Calculated properties

gas-phase oxidative addition of NH₃ to Mo(CH₂CHCHCH₂)₂ to form MoH(CH₂CHCHCH₂)₂(NH₂) by r2SCAN-D4//ωB97X-D3(BJ) (remark: the same calculation in ωB97M-V missed its lab check on transition metals' reaction enthalpies) → 298 K reaction enthalpy -105.5 kJ/mol
surface reaction HCOOH_ads → HCO_ads + OH_ads on Mo(321) with a Br precoverage of 6.3 × 10¹⁴ atoms/cm², 1.11 nm² cell by harmonic transition-state theory on rev-vdW-DF2 (remark: this method missed its lab check on clean surfaces' barriers; any barrier to entering the layer is left out) → log10 of the unblocked reaction probability per gas-surface encounter at 300 °C (no blocking by the layer) -0.1
cubic diamond (C), W on a lattice site, charge -1, spin 1/2, about D2d symmetry, nucleus: W with 12 C at 1.86 to 2.60 Å, part of the defect and with the most spin by HSE06 hybrid DFT → net spin within the atom's Voronoi cell 0.653 electrons, s-projected spin magnetization within the atom's PAW sphere 0.060 electrons, p-orbital spin population in the atom's PAW sphere -0.001 electrons, d contribution to the site's PAW-sphere spin magnetisation 0.660 electrons, f component of the site's PAW-sphere spin magnetisation -0.001 electrons
reaction Ti(N(CH3)2)4* → Ti(CH3NCH2)(N(CH3)2)3* + H* on Si-terminated C54-TiSi2(111) precovered with 8.8 Cl per nm², 1.82 nm² cell by harmonic transition-state theory on optB88-vdW//rev-vdW-DF2 (remark: the same calculation in rev-vdW-DF2 missed its lab check on clean surfaces' barriers; the layer has a lower arrangement that the search missed; the surface itself rearranges; the layer rearranges into a higher form than its reference, and a lower one may exist; may include a further rebuilding of the surface; may be too fast, as any rise to the separated fragments isn't counted) → log10 of the unblocked reaction probability per gas-surface encounter at 300 °C (no blocking by the layer) -13.5
alpha-Al₂O₃, La–vacancy complex (La_Al–Vac_O), charge +1, spin 1/2, about C1 symmetry, nucleus: O with 4 Al at 1.81 to 1.98 Å, 1.81 Å from the atom with the most spin by DD-PBE0 on HSE06 geometries → ¹⁷O isotropic hyperfine coupling constant -19.2 MHz, uniaxial hyperfine constant b of the oxygen-17 nucleus (A∥ = a + 2b) -3.47 MHz, quadrupolar coupling constant χ of oxygen-17 2.43 MHz, net spin within the atom's Voronoi cell 0.025 electrons
a-InGaZnO (In:Ga:Zn = 3:1:1), In atom (bonded to 5 O; 2.71 Å from the defect) at interstitial H (charge -1; as H on metal; nearest metals Zn at 1.6 Å, In at 2.0 Å, In at 2.7 Å, Ga at 3.1 Å and In at 3.4 Å) by HSE06 on r2SCAN geometries (remark: such values missed their lab check, which had only other elements; a learned potential made the glass; usually not the lowest form at this charge) → C_Q (e²qQ/h) of ¹¹⁵In 298 MHz
sphalerite ZnSe, Cl–N complex (Cl_Se–N_Se), charge 0, atom: Zn with 1 N at 1.92 Å and 2 Se at 2.47 Å, 1.9 Å from the defect by r2SCAN meta-GGA → ground-state partial charge on zinc from Bader analysis 0.91 e, Zn Bader charge variation ΔQ with respect to the perfect lattice 0.10 e
OH-terminated α-cristobalite SiO₂(101) with 4.9 single Si-OH groups per nm², band of the bend of OH bonded to Hf and Si (one mode per cell) at the reacting site after the step O-SiMe3* + HfCl4 → O-HfCl3* + SiMe3Cl (earlier: SiMe3(NMe2) binds at O-H and loses NMe2 as HNMe2), 1.6 nm² cell by rev-vdW-DF2 (remark: not checked against measurements; the product may have lower forms) → infrared band strength per cell for out-of-plane polarisation 110 km/mol
RhAl (space group Pm-3m), Zr on Rh's site, rich limits set by the pure elements or spontaneous vacancies, ignoring other compounds by RPBE on r2SCAN geometries (remark: not checked against measurements; may not be converged with the cell's size) → defect formation energy of dissolved Zr, Rh-rich chemical potentials, bulk Zr reference 2.81 eV, defect formation energy of dissolved Zr, Al-rich chemical potentials, bulk Zr reference 1.22 eV
the reaction ZrCpCl3* → Zr(cyclo[CCHCHCHCH])Cl3* + H* on Si-terminated ZrSi2(021) (axes c < a < b) by RPBE//rev-vdW-DF2 (remark: the barrier may be too low, as DFT didn't follow the whole path; the reactant is unbound in this method, so this means little) → intrinsic activation energy of the surface step, from the adsorbed reactant 1.33 eV
PdSi (space group Pnma), free-standing 0.84 nm thick (100) film, 12 atomic layers, both faces Si-terminated and cut 0.97 Å above the next Pd layer, 300 K, current along [001] by PBEsol + non-self-consistent spin-orbit coupling on rescaled r2SCAN geometries (remark: not checked against measurements) → ballistic conductance normalised to width 2.49 G₀/nm, ballistic electrical conductance divided by cross-section area 0.232 ×10¹⁵ S/m², ballistic conductance per unit area normalised by its bulk value 0.501, CRTA conductivity divided by the bulk value at identical τ 0.237
wurtzite GaN (space group P63mc), Fe on Ga's site next to In on Ga's site, charge +1, spin 2, about Cs symmetry, nucleus: Fe with 4 N at 1.89 to 1.94 Å, part of the defect and with the most spin by PBEsol on HSE06 geometries (remark: transition-metal guests' couplings missed their lab check; the orbital term is left out, and may be large) → isotropic hyperfine constant a of iron-57 -11.3 MHz, iron-57 axial hyperfine constant (A∥ − A_iso)/2 1.66 MHz
CH3NCH2 adsorbed on Al-terminated NiAl(100) by r2SCAN+rVV10//rev-vdW-DF2 (remark: the same calculation in rev-vdW-DF2 missed its lab check) → chemisorption or physisorption energy (negative if bound) -2.91 eV, formation energy referenced to gas-phase CH₄, NH₃ and H₂ 0.58 eV
(111) crystal plane of beta-phase PbF₂, as a surface, reaction Pb* + F* + H(Me2amd)(g) → Pb(Me2amd)* + HF(g) (Me2amd = N,N'-dimethylacetamidinate) at a top Pb atom (originally bonded to 7 F), 1.35 nm² cell by r2SCAN+rVV10 (remark: not checked against measurements; may include a rearrangement of the surface) → energy of reaction for ligand uptake 0.69 eV
amorphous In-Zn oxide (In:Zn = 1:5), O atom (bonded to 4 Zn; 3.49 Å from the defect) at interstitial H (charge +1; as a hydroxyl; nearest metals Zn at 2.4 Å, Zn at 2.5 Å, Zn at 2.5 Å, Zn at 2.6 Å and Zn at 2.6 Å) by HSE06 on r2SCAN geometries (remark: such values missed their lab check; a learned potential made the glass; includes a lasting rearrangement of the glass) → ¹⁷O NMR quadrupolar coupling parameter C_Q -0.94 MHz
W_n cluster (n = 2) on Si(100)-(2×1) precovered with one NH₂ + H pair per dimer, all NH₂ on a single side of the dimer row, lowest form found, including any reaction with the surface by DFT (PBEsol) (remark: the same calculation in r2SCAN+rVV10 missed its lab check; an atom lies within the surface; may include a change of the surface itself; the lowest form lies wholly beneath the top layer; it reacts with the surface, and a lower structure may well be missing) → binding energy per atom relative to isolated adatoms (positive = bound) 0.83 eV
InP (space group F-43m), interstitial Li at the P core of the Lomer edge dislocation, Burgers vector 1/2⟨110⟩, line along ⟨110⟩, glide plane (001), core structure: 5/7 ring, one defect per 16.7 Å of line by r2SCAN meta-GGA (remark: the crystal between the cell's cores is strongly sheared) → distance between lithium and its closest atom in the bulk, charge +1 2.54 Å, Löwdin charge of Li in the bulk, charge state +1 0.75 e
Ta substituting for Al at the Σ5 (310)[001] symmetric tilt grain boundary in θ-CuAl₂, one solute atom per 0.91 nm² by DFT (PBEsol) (remark: not checked against measurements) → ΔW_sep per solute atom (Rice-Wang), as-cleaved solute site, negative for embrittlement 0.57 eV
gaseous GeMe2(OH)2, name: dihydroxydimethylgermane by binary-encounter-Bethe (BEB) theory on G0W0 levels//ωB97X-D3(BJ) (remark: not checked against measurements) → electron energy at the peak of the ionisation cross section 78 eV
a-InGaZnO (In:Ga:Zn = 1:1:2), O atom (of a hydroxyl; neighbours Ga at 1.85 Å (which has 4 O), Zn at 1.97 Å (4 O); H at 0.996 Å; 1.0 Å from the defect) at interstitial H (charge -1; as a hydroxyl; nearest metals Ga at 2.3 Å, Zn at 2.5 Å, Ga at 2.5 Å, Ga at 2.8 Å and Zn at 3.0 Å) by r2SCAN meta-GGA (remark: such values missed their lab check; a learned potential made the glass; metals trap two of the electrons, and in HSE06 such forms are almost never as stable as charge +1; includes a lasting rearrangement of the glass) → ¹⁷O NMR quadrupolar coupling parameter C_Q 5.88 MHz, asymmetry parameter η of the electric field gradient tensor 0.51
Al/Ru-terminated RuAl(110) with adsorbed Al(C₂H₅)₂Cl by r2SCAN+rVV10//rev-vdW-DF2 (remark: the same calculation in rev-vdW-DF2 missed its lab check; some starts fell apart, so it may be short-lived; the slab's lower magnetic state isn't used) → chemisorption or physisorption energy (negative if bound) -2.72 eV, ΔE_f [Al(s), CH₄(g), HCl(g), H₂(g) reference] -0.71 eV
insertion SiH₃N(CH₃)₂(g) + GeH₂(g) → CH₃N(CH₃)SiH₂GeH₃(g) by CCSD(T)//ωB97X-D3(BJ) (remark: the same calculation in ωB97M-V missed its lab check on activation energies; part of the path wasn't followed, so the barrier may be higher; its basis overbinds saddles with such heavy atoms, so the barrier is probably too low) → singlet TS enthalpy at 298 K with respect to the isolated reactants -54.3 kJ/mol
germanium (100) (clean p(2×2) asymmetric-dimer starting surface, HCl uptake 3.1 nm⁻²), recoil ejection of H from the surface, kick along the outward normal to the H atom, which has 1 H-Ge bond to the surface and lies 0.52 Å below the highest atom, 1.28 nm² cell at 0 K by RPBE on r2SCAN geometries (remark: the same calculation in r2SCAN missed its lab check on differences between elements' cohesive energies) → frozen-geometry removal energy E_rem of neutral H 2.94 eV
monoclinic ZrO₂ (space group #14), C in an interstitial position, net spin 0 μB at charge 0 and 1 μB at charge -1, in a metastable form at charge 0 by DD-r2SCAN (remark: one charge is never the lowest (negative U)) → ΔQ (0/-1) 2.80 amu^½ Å, max. atomic displacement, 0/-1 0.42 Å
substrate-free ZrO₂ film 6 cation layers thick, cut parallel to the (1̄11) plane of the monoclinic P21/c crystal, bare, doped with 2 Ga for Zr and 1 O vacancy per 44 Å² cell, dopants in the second cation layer by r2SCAN on r2SCAN+rVV10 geometries (remark: the same calculation in r2SCAN+rVV10 missed its lab check) → segregation energy of gallium relative to the middle of the film, negative if favourable -0.255 eV per Ga
Hf₀.₅Zr₀.₅O₂ (Pca2₁), clamped to the polar phase's (011) plane at 0% biaxial strain, in its own lowest orientation, one quasi-random Hf16Zr16O64 cell by r2SCAN meta-GGA (remark: not checked against measurements) → shortest edge length of the pseudo-cubic unit cell 5.051 Å, intermediate pseudocubic lattice parameter 5.078 Å, longest pseudocubic lattice parameter 5.267 Å
WSSe bilayer sliding from AbA BcB to AbA CaC stacking, lower layer Se-W-S and upper layer S-W-Se from the bottom, under a vertical pressure of 1 GPa, sites lettered from the bottom, anions in capitals by rev-vdW-DF2 (remark: not checked against measurements; sensitive to the choice of valence shells) → shear domain wall energy γ_DW from the Frenkel-Kontorova model 1.171 eV/nm, tensile domain-wall energy per unit length in the FK model 1.843 eV/nm, tensile domain wall thickness in the FK model 5.41 nm
gaseous In2(C7H16NO)2(tBu)4 (C7H16NO has SMILES CC(C)(C)NCCC[O-]), from the crystal with space group C2/c, 4 formula units per primitive cell, hypothetical packing copied from the Ga analogue, an ordered model of a disordered crystal by rev-vdW-DF2 → permanent electric dipole moment (μ) 1.49 D, mean r(In–O) 2.203 Å, mean r(In–C) 2.232 Å
LiAl (space group Fd-3m), interstitial N next to a vacancy of Li, in a hole beside the vacant site by r2SCAN meta-GGA (remark: not checked against measurements; may not be converged with the cell's size) → formation energy relative to that of another arrangement of the same pair -0.54 eV
nitrogen incorporated in place of oxygen in an amorphous Ga-Zn-O network (Ga-to-Zn ratio of 1 to 1), at an O site originally bonded to Ga at 1.85 Å, Ga at 1.86 Å, Ga at 1.87 Å by r2SCAN meta-GGA (remark: a learned potential made the glass; not checked against measurements, and a related check on crystals missed; one site in one model) → O-vacancy filling reaction energy vs. ½N₂ (q_empty = 0, q_filled = -1, E_F at CBM, favorable below zero) -0.10 eV, O-vacancy filling reaction energy vs. ½N₂ (q_empty = +2, q_filled = -1, E_F at CBM, favorable below zero) -1.38 eV
[WF₃(OH)₂(H₂O)]⁻(aq), octahedral, triplet by ωB97M-V/SMD//B3LYP-D4 with 12 explicit outer waters (remark: a species may have a lower form) → summed IAO partial charge of the outer waters -0.16 e
SnS-type PbSnSSe monolayer in which Sn and Se sit on the upper side and Pb and S on the lower side, in a form with the polar displacement turned along the zigzag axis, on the polar form's lattice by r2SCAN+rVV10 (remark: not checked against measurements) → ΔE vs. the polar structure 4.40 meV per 4-atom cell